Computed values

With r²SCAN, we obtain for a Ga atom (neighbours O at 1.75, 1.77 and 1.79 Å; nearest metal Zn at 3.19 Å; 2.48 Å from the defect) at an O vacancy (charge +2; the missing O was bonded to 2 In and 1 Ga; nearest metals In at 2.4 Å, Ga at 2.5 Å, In at 2.6 Å, Ga at 3.2 Å and In at 3.4 Å) in amorphous InGaZnO4 of low density (5.24 g/cm³) (remark: not checked against measurements; a learned potential made the glass; without the cell's charged background, about 0.2 eV higher per unit of positive charge; with the core hole its sign may differ) an initial-state contribution to the Ga 1s binding energy shift from the average over Ga atoms in the defect-free film of 1.61 eV and a change in the atom's initial-state Ga 1s binding energy on introducing the defect of 1.80 eV.
With RPBE//rev-vdW-DF2, we obtain for dissociation of adsorbed AlH2Cl into AlH2* and Cl* on Al-terminated Al3Ta(110) (remark: this method puts whole depositions too far uphill) an energy of reaction with all species adsorbed separately of 0.56 eV.
With r²SCAN with semicore states, we obtain for an In atom (bonded to 5 O at 2.02 to 2.30 Å) (the higher in coupling of 2 such) in amorphous In-Zn oxide (In:Zn = 1:1) (defect-free, quenched sample 1) (remark: such values missed their lab check, which had only other elements; a learned potential made the glass) an indium-115 quadrupolar coupling C_Q of -189 MHz.
With RPBE + transition-state theory with a kT/h prefactor, we obtain for an ordinary Si-Si bond near the interface between SiO2 and Si(001) (model 2) (1.9 Å into the Si from interface 1, total charge 0, reaction: Si-Si + H2 → Si-H + H-Si) (remark: one path at one site in one model; not checked against measurements) a log10(kf/s⁻¹) with zero-point energy correction at 125 °C of -9.7, a log10(kf/s⁻¹) with zero-point energy correction at 400 °C of -0.2, a log10(k_reverse [s⁻¹]) at 125 °C, incl. ZPE of -7.0 and a log10(k_reverse [s⁻¹]) at 400 °C, incl. ZPE of 1.4.
Calculations on the aqueous equilibrium [Fe(NH2OH)(H2O)5]²⁺ ⇌ [Fe(NH2OH)(OH)(H2O)4]⁺ + H⁺ (ligand, in any protonation state: hydroxylamine) with PBE0-D3(BJ)/SMD//B3LYP-D4 with no outer waters and a literature proton hydration energy (remark: the same calculation in ωB97M-V/SMD missed its lab check; the method's mean absolute error on like measurements is 4.1 log units) yield a dissociation constant (pKa, 25 °C) of 6.9.
With harmonic transition-state theory on r²SCAN+rVV10//rev-vdW-DF2, we obtain for the reaction CF* → C* + F* on Mo(110) (remark: the same calculation in rev-vdW-DF2 missed its lab check on barriers) a decadic logarithm of the forward rate coefficient in s⁻¹ at 200 °C of 5.6, a decadic logarithm of the forward rate coefficient in s⁻¹ at 300 °C of 6.9, a decadic logarithm of the forward rate coefficient in s⁻¹ at 400 °C of 7.8 and a lg(k_rev/s⁻¹) at 300 °C, site-normalised, unit coverages of -7.8.
Calculations on POF3 → PF3 + O (gas phase) with ωB97M-V//ωB97X-D3(BJ) (remark: not checked against measurements) yield a bond dissociation energy D_0 of 5.43 eV.
Calculations on aluminum cluster (n = 4) on a bare monoclinic-phase HfO2(-111) substrate (adsorbed without reacting with the surface) with rev-vdW-DF2 (remark: the same calculation in r2SCAN+rVV10 missed its lab check) yield an energy of the heaped or upright form less the flat-lying form of 0.45 eV.
Calculations on the fifth intermediate in the aqueous cleavage of the Si-N bond of Si(NH2)F2-N(SiH3)2 (a cluster model of silicon nitride) by HF2⁻ (3 further explicit waters, etchant at 1 mol/L, associative path; at this point: adduct) with B3LYP-D4/C-PCM yield a distance between the central Si and the leaving N of 1.967 Å, a Si–O distance to the incoming group of 1.724 Å and an angle between the newly bound group and the leaving group at the reaction center of 94 °.
With ωB97M-V//ωB97X-D3(BJ), we obtain for the gas-phase dissociative electron attachment e⁻ + SiH3(NsBu2) → SiH3⁻ + NsBu2 (remark: not checked against measurements) a thermochemical threshold at 0 K of 2.30 eV.
Calculations on the gas-phase dissociative ionization e⁻ + Ta(NtBu)Br → TaBr + NtBu⁺ (rearranged) + 2 e⁻ with r²SCAN-D4//ωB97X-D3(BJ) (remark: not checked against measurements; includes a large, rough spin-orbit shift; a ground state's spin is unsure) yield a thermochemical threshold at 0 K of 12.06 eV.
Calculations on the gas-phase oxidative-addition pathway from IrCl3 + SiH4 to IrH(SiH3)Cl3 with PBE0-D3(BJ)//ωB97X-D3(BJ) (remark: the same calculation in ωB97M-V missed its lab check on transition metals' reaction enthalpies; a ground state's spin is unsure; a species has a lower, rearranged form; strong spin-orbit coupling is left out) yield a ΔrH(298 K) of -111.3 kJ/mol.
Calculations on RuO4 adsorbed on the (100) facet of RuAl with Al as the terminating layer with detailed balance with unit sticking on optB88-vdW//rev-vdW-DF2 (remark: the same calculation in rev-vdW-DF2 missed its lab check on binding energies; the surface itself rearranges) yield a common logarithm of the desorption rate coefficient k_des in s⁻¹ at 200 °C of -70.1, a common logarithm of the desorption rate coefficient k_des in s⁻¹ at 300 °C of -54.7 and a common logarithm of the desorption rate coefficient k_des in s⁻¹ at 400 °C of -43.9.
With TASK on r²SCAN+rVV10 geometries, we obtain for a short-circuited Pt(111)/wurtzite Al0.67Sc0.33N(0001)/Pt(111) capacitor (8 cation planes thick, ordered alloy with zigzag chains of the rarer cation, at +2% biaxial strain, fcc Pt strained to fit the film, abrupt single-domain model) (remark: the same calculation in r2SCAN+rVV10 missed its lab check; includes any change in the interface's bonding) an n-type SBH difference between polarization states (away from minus toward the electrode) of -0.11 eV.
Calculations on Mo(CO)6 adsorbed on a full inhibitor layer of iodoethane (bound by EtI + H* → C2H5* + HI; 4.5 per nm²), less one molecule per cell, on amorphous Al2O3 with 7.2 OH/nm² (1.11 nm² slab cell, gas phase at 10 Pa) with transition-state theory on HSE06-D3(BJ)//r²SCAN+rVV10 (remark: not checked against measurements; one patch of a glass that a learned potential made; the slab has a lower form; with estimated vibrations) yield a log10 of the equilibrium fractional coverage by the intact molecule at 250 °C, ignoring reactions of -7.5.
With HISS, we obtain for a Cr dopant on a Si site in low quartz (O2Si) (N↑ − N↓ equivalent to 3 μB at q = -1 and 4 μB at q = -2, higher-lying local minimum at q = -2) (remark: such values missed their lab check) an emission FWHM at 0 K for hole capture in charge state -2 of 0.66 eV.
With transition-state theory on HSE06-D3(BJ)//r²SCAN+rVV10, we obtain for bis(ethylcyclopentadienyl)ruthenium adsorbed on a full inhibitor layer of bis(dimethylamino)dimethylsilane (bound by SiMe2(NMe2)2 + H* → SiC4H12N* + C2H7N; 3.1 per nm²) on amorphous Ta2O5 with 4.7 OH per nm² (1.27 nm² cell) (remark: not checked against measurements; one patch of a glass that a learned potential made; the slab has a lower form; with estimated vibrations) a log10 of the rate constant for non-dissociative desorption in s⁻¹ at 150 °C of 11.7 and a log10 of the rate constant for non-dissociative desorption in s⁻¹ at 250 °C of 13.0.
Calculations on the reaction O-H* + MoO2Cl2 → O-MoO2Cl* + HCl at a full inhibitor layer of (dimethylamino)trimethylsilane (bound by SiMe3(NMe2) + H* → SiC3H9* + C2H7N; 2.7 per nm²), less one molecule per cell, on amorphous MoO3 with 4.1 OH per nm² (a model of molybdenum's native oxide) (1.46 nm² cell) with rev-vdW-DF2//r²SCAN+rVV10 (remark: not checked against measurements; from a constrained structure, not a true saddle; one patch of a glass that a learned potential made) yield a transition-state energy relative to the separated reactants of -0.03 eV, a ΔE‡ (from the adsorbed state) of 0.72 eV and a TS energy on the inhibited surface relative to that on the uninhibited surface, each at its best site of -0.19 eV.
Calculations on the W interstitial in c-Si (charge +1, spin 1/2, about C3v symmetry, nucleus: Si with 4 Si at 2.35 to 2.36 Å, 4.53 Å from the atom with the most spin, mean of 3 alike) with DD-PBE0 on HSE06 geometries (remark: sensitive to the k-mesh) yield a local spin population from Voronoi analysis of 0.004 electrons.
Calculations on an unsupported (001) nanosheet comprising 6 cationic layers of orthorhombic Pca21-HfO2 (c as the polar axis, (1×2) cell, adsorbates: 2 OH⁻ (positive face) and 2 H⁺ (negative face), defects per 52 Å² cell: 1 Be_Hf and 1 V_O, dopant site: outermost cation layer at the negative polar face) with LDA on r²SCAN+rVV10 geometries (remark: not checked against measurements; includes a lasting rearrangement of the host; sensitive to the arrangement of H) yield an E_vac offset change vs. undoped film (P+ face minus P− face) of -0.33 eV.
Calculations on the reaction O-GaMe2* → O-Ga(CH2)* + CH4 (hydrogen transfer between ligands; following O-H* + GaMe3 → O-GaMe2* + CH4; the grafted Ga is bonded to one O and one OH of the surface) on hydroxylated (010) surface of β-Ga2O3 with terminal and bridging OH densities of 5.8 and 5.8 nm⁻², respectively (cell cross-section 1.37 nm² parallel to the surface) with r²SCAN+rVV10 (remark: other bonds change too) yield an E_ZPE(TS) − E_ZPE(initial state) of -0.17 eV and a ZPE correction to the reaction energy, with separated products as the final state of -0.04 eV.
With PBE0-D3(BJ) on r²SCAN+rVV10 geometries, we obtain for one NH3 molecule in SiOCN glass (H atomic fraction 11%, model stoichiometry Si40O40N18C10H14) (at the migration bottleneck of one glass model, inside a ring with 7 Si, 2 N and 5 O members, centred 1.31 Å from the nearest atom before gas insertion, tightest contact 1.53 Å from guest H to host O) (remark: not checked against measurements; the glass is a bond-switching model) an activation energy for permeation, from the gas phase to the top of the easiest path through the glass of 0.99 eV and a migration energy Em (deepest site to the peak of the lowest-barrier path across the glass) of 1.81 eV.
With DD-RSH-CAM, we obtain for a Mn dopant on an Al site in Al7InN8 (Cm, monoclinic) (chemically ordered alloy, 4b site, 4 N neighbors, mean bond length 1.90 Å) (remark: this method missed its lab check on levels) a 300 K emission peak width (FWHM) for capture of a CBM electron by the 0 charge state of 0.66 eV.
With LAK, we obtain for Bi5K6Zn (Pmmn, orthorhombic) (r²SCAN meta-GGA geometry, axes labelled b, c, a from longest to shortest) (remark: without dispersion, so weakly bound layers or chains may lie too far apart; its Fermi surface is small, so slight doping could change this greatly) a product of bulk resistivity and electron mean free path for current along a, with constant mean free path of 54.1 ×10⁻¹⁶ Ω m², a product of bulk resistivity and electron mean free path for current along b, with constant mean free path of 5910 ×10⁻¹⁶ Ω m², a ρλ along the c axis at constant λ of 11400 ×10⁻¹⁶ Ω m² and a resistivity × mean free path (constant MFP, based on direction-averaged conductivity) of 160 ×10⁻¹⁶ Ω m².
Calculations on the Al vacancy on Al-terminated D022 Al3V(101) (ideal cut, lowest-energy termination) with r²SCAN + transition-state theory with r²SCAN vibrations (remark: this method missed its lab check on pure metals' adatoms; a lower form of the defect may exist; uses lower magnetic states in which it wasn't relaxed; this ideal face wouldn't be stable in equilibrium) yield a lg D_defect (D in cm²/s, 300 °C, ⊥ [010]) of -9.2, a log10(δD_s / cm³ s⁻¹) at 100 °C across [010], stoichiometric crystal of -26.0, a log10(δD_s / cm³ s⁻¹) at 300 °C across [010], stoichiometric crystal of -20.1 and a log10(δD_s / cm³ s⁻¹) at 400 °C across [010], stoichiometric crystal of -18.5.
Calculations on an In atom (with a share of the trapped electrons; neighbours O at 2.22, 2.26, 2.30, 2.34 and 2.35 Å; nearest metal Zn at 2.60 Å; 2.82 Å from the defect) at interstitial H (charge -1; as a hydroxyl; nearest metals Zn at 2.5 Å, In at 2.8 Å, In at 2.8 Å, Ga at 3.0 Å and Ga at 3.1 Å) in amorphous In-Ga-Zn oxide (In:Ga:Zn = 4:1:1) with LAK ΔSCF on r²SCAN geometries (remark: not checked against measurements; a learned potential made the glass; it may ionize in a larger cell; metals trap two of the electrons, and in HSE06 such forms are almost never as stable as charge +1; without the cell's charged background, about 0.2 eV higher per unit of positive charge) yield a ΔBE(In 3d) relative to the In mean in the defect-free film of -0.45 eV.
With HSE06 + Boltzmann transport with a constant mean free path, we obtain for TiP-type AsZr (P63/mmc, hexagonal) (r2SCAN-optimized geometry) (remark: the same calculation in r2SCAN missed its lab check) an apparent carrier concentration from the magnitude of the mean Hall coefficient at 295 K of 0.537 ×10²² cm⁻³ and a Hall mobility at 295 K normalized to a 1 nm mean free path of 4.10 cm²/Vs.
With ωB97M-V//ωB97X-D3(BJ), we obtain for the gas-phase reaction Hf(N(CH3)2)4 + Si(OH)(NH2)3 → Hf(OSi(NH2)3)(N(CH3)2)3 + HN(CH3)2 (second reactant: a molecular model of a silanol on nitride; surface modeled: silicon nitride) (remark: not checked against measurements; the new group bends back onto the metal, which a surface may not allow) a ΔrH(298 K) of -99.1 kJ/mol, a reaction Gibbs free energy (T = 100 °C, p = 1 bar) of -87.7 kJ/mol, a reaction Gibbs free energy (T = 200 °C, p = 1 bar) of -84.8 kJ/mol, a reaction Gibbs free energy (T = 300 °C, p = 1 bar) of -81.7 kJ/mol and a reaction Gibbs free energy (T = 400 °C, p = 1 bar) of -78.6 kJ/mol.
Calculations on initially clean Ru(0001) after adsorption of 15.9 S atoms per nm² (simulation cell with a 0.76 nm² cross-section parallel to the surface) with r²SCAN+rVV10 (remark: a rebuilt layer, which a real surface needn't reach) yield a ⟨q_Bader⟩ before modification, lifted surface Ru bonded to 4 added S of -0.06 e, a ⟨q_Bader⟩ after modification, lifted surface Ru bonded to 4 added S of 0.49 e, a mean length before the modification step of the back bonds to ruthenium that remain intact, at a lifted surface ruthenium atom bonded to 4 of the added sulfur atoms of 2.697 Å and a mean Ru–Ru back-bond length after modification (intact bonds, lifted surface Ru bound to 4 added S) of 2.962 Å.
With r²SCAN, we obtain for a N–Si defect pair (N_O–Si_In) in bixbyite In2O3 (charge 0, C1 symmetry, local vibrational mode: the 7th highest of 7 found about its light atoms, mostly of atoms other than the defect's N and Si, in a phonon gap) (remark: the structure may be metastable in r2SCAN; may lie within the host's longitudinal optical band) a squared amplitude of the normalised mass-weighted eigenvector on one In atom at a distance of 2.20 Å from the defect N of 0.02.
Calculations on a single interstitial Cu atom in a-Cu50Ta50 (relaxed from the largest voids, site-averaged) with RPBE on r²SCAN geometries (remark: the same calculation in r2SCAN missed its lab check; a learned potential made the glass; single hops understate the barrier to diffusion) yield an Em of the easiest single hop of 0.81 eV.
Calculations on a free-standing 0.62 nm diameter [110] nanowire of CoSi2 (Fm-3m, cubic) (Co3Si6 per period, 9 atoms in total) with RPBE on rescaled r²SCAN geometries (remark: not checked against measurements) yield an excess energy with respect to bulk at 0 K of 0.893 eV atom⁻¹ and an energy relative to bulk, normalised to the nominal surface area (T = 0 K) of 1.72 J/m^2.